DFT results

Within SevenNet-l3i5 (machine-learned potential), KTl2AlF6 (Fm-3m) is found to have a mean atomic volume of 17.1 Å^3/atom.
Within HSE06+D3(BJ), Hf3S4Te2 (C2/m) (-2% biaxial strain in the (100) plane) is found to have a density of states within about 0.2 eV of the Fermi energy of 0.092 states/eV per atom, an energy difference ΔE with respect to the unstrained lattice of 5.062 meV/atom and a ⟨σ_∥⟩ (tension positive) of -1.649 GPa.
Ta2VC (P6_3/mmc) (on the lattice of Ta2AlC) was studied in PBEsol+DMFT, where its highest long-lived on-site d-electron moment in the paramagnetic (PM) phase equals 0.987 μ_B, its largest equal-time local magnetic moment of any d shell equals 2.139 μ_B and its quasi-particle mass in units of the bare band mass equals 1.651.
Within LMBJ, NaLuTe2 (R-3m) is found to have a calculated energy gap of 1.94 eV.
AlRuGa (Pmmm) was studied in PBEsol (remark: without LO-TO splitting), where its highest Γ-point phonon frequency equals 380 cm⁻¹.
Hf4RhZn (P4/mmm) (+3% biaxial strain in the (001) plane, other dimensions held) was studied in TM, where its density of states within about 0.2 eV of the Fermi energy equals 0.627 states/eV per atom, its energy difference ΔE with respect to the unstrained lattice equals 32.15 meV/atom and its ⟨σ_∥⟩ (tension positive) equals 8.868 GPa.
Within HSE12s+SOC, Ti4Zr3VGe4 (I-42m) is found to have a density of states within about 0.4 eV of the Fermi energy of 0.663 states/eV per atom.
Within HSE06, Pb2CuZnO4 (P4/mmm) is found to have a ΔE_f of -0.75 eV atom⁻¹.